| Compound | Symmetry | Case | Method | Remark | Result |
|---|---|---|---|---|---|
| GeSiS4 | I-4 | (110) surface, ending in Ge over S, from the bulk band edges | DFT-HSE06 | - | ionization potential 6.5 eV |
| V3Mn2Ru | P4/mmm | (100) surface, ending in half a plane of V over Mn2Ru | DFT-r2SCAN | - | outward displacement of the outermost V atoms relative to the slab centre -0.08 Å |
| cubic ScMgCo4(110) surface | F-43m, cubic | ScMgCo2 termination above 2 Co | DFT-r2SCAN | - | work function 3.8 eV |
| monoclinic Zn3TeSe2 | Cc, monoclinic | point defect Te(Zn), site 4a at 0.03 0.41 0.02, in the growth that favours it most | r²SCAN+rVV10 with HSE06 band edges | - | defect formation energy E^f for a mid-gap Fermi level 2.44 eV |
| tetragonal Y4ScRh5(001) surface | P4/mmm, tetragonal | half a plane of Rh termination above Y, Rh, Y, Rh and Sc | DFT-r2SCAN | - | direction-averaged surface stress (tensile positive) -1.3 N/m |
| ZnV3O8 | Iba2 | (110) surface, ending in O over O and 2 O, from the bulk band edges | r²SCAN+U | - | electron affinity 4.8 eV |
| tetragonal CuIn2PSe2(001) surface | I-4m2, tetragonal | half a plane of Cu termination above Se, from the bulk band edges | DFT-HSE06 | - | electron affinity 4.6 eV |
| rhombohedral LaSb5O12 | R-3m, rhombohedral | point defect V(Sb), site 6c at 0 0 0.35, in the growth that favours it most | r²SCAN with HSE06 band edges | - | E_f(q = +2, EF = E_VBM) 3.37 eV; E_f(q = +1, EF = E_VBM) 3.83 eV; E_f(q = 0, EF = E_VBM) 4.95 eV; E_f(q = -1, EF = E_VBM) 7.37 eV; E_f(q = -2, EF = E_VBM) 9.91 eV; E_f(q = -3, EF = E_VBM) 11.84 eV |
| Mg2Sn2AsP3 | C2 | (100) surface, ending in half a plane of P over MgSn, from the bulk band edges | r²SCAN+rVV10 | - | ionization potential 5.6 eV |
| Bi2Te1.133Se1.867 | R-3m, rhombohedral | random alloy | r²SCAN+rVV10 | - | ΔEf -0.4 eV atom⁻¹ |
| NaErS2 | R-3m | self-trapped hole | DFT-r2SCAN | no self-trapped carrier was found | EST 0.00 eV |
| monoclinic BaTi2F10 | C2/c, monoclinic | point defect Ba(i), in the growth that favours it most | r²SCAN with HSE06 band edges | further charges may be stable | E_f(q = +2, EF = E_VBM) -6.42 eV; E_f(q = +1, EF = E_VBM) -2.49 eV |
| hexagonal Na3Ca3GaP4(11-20) surface | P63mc, hexagonal | Na (out of NaCaP) termination above CaP (out of NaCaP) and NaCaGaP2, from the bulk band edges | DFT-r2SCAN | - | ionization potential 2.5 eV |
| monoclinic La2GaN3(010) surface | C2/c, monoclinic | 2 La termination above 2 N, from the bulk band edges | DFT-HSE06 | - | ionization potential 2.7 eV |
| cuprite (dicopper oxide) | - | nearest-neighbor Mg(Cu)–V(O) pair | DFT-HSE06 | Mg_Cu–v_O(0) has rearranged away from the named sites | acceptor ionization energy (0/-) 1.80 eV; (0/-) acceptor level below the conduction band 0.23 eV |
| LiNbO3-type zinc metatitanate | R3c, rhombohedral | point defect Tm(Zn), in the growth that favours it most | r²SCAN with HSE06 band edges | further charges may be stable | defect formation energy E^f for a mid-gap Fermi level -0.51 eV |
| rhombohedral Sr7Hf(BO3)6(31-42) surface | R-3, rhombohedral | 2 O termination above O and BO, from the bulk band edges | DFT-HSE06 | - | ionization potential 6.6 eV |
| orthorhombic ZnGaON | Pca21, orthorhombic | point defect N(O), in equilibrium with the phases into which the crystal would decompose | r²SCAN with HSE06 band edges | - | E_f(q = +1, EF = E_VBM) 2.16 eV; E_f(q = 0, EF = E_VBM) 2.05 eV; E_f(q = -1, EF = E_VBM) 3.11 eV |
| cubic ErPtSb(100) surface | F-43m, cubic | half a plane of Pt termination above ErSb, from the bulk band edges | DFT-r2SCAN | 4f levels left out | ionization potential 3.9 eV |
| sulvanite Cu3NbTe4 | P-43m, cubic | point defect Cu(Nb) | DFT-HSE06 | - | acceptor ionization energy (0/-) 0.54 eV; (0/-) acceptor level below the conduction band 0.98 eV; (-/2-) double acceptor level above the valence band 1.02 eV; (-/2-) double acceptor level below the conduction band 0.50 eV |
| chernovite (yttrium arsenate) | - | point defect Zr(Y), in the growth that favours it most | r²SCAN with HSE06 band edges | - | defect formation energy E^f for a mid-gap Fermi level 0.09 eV |
| tetragonal RhIn2(110) surface | P4/mmm, tetragonal | 2 In termination above Rh | DFT-r2SCAN | - | work function 3.9 eV |
| monoclinic MoO2(TeO3) | P21/c, monoclinic | - | DFT-HSE06 | - | calculated monolayer energy gap 3.89 eV |
| tetragonal Y5MgCu4(101) surface | P4/mmm, tetragonal | Cu termination above Y and Cu | DFT-r2SCAN | - | outward displacement of the outermost Cu atoms relative to the slab centre -0.22 Å |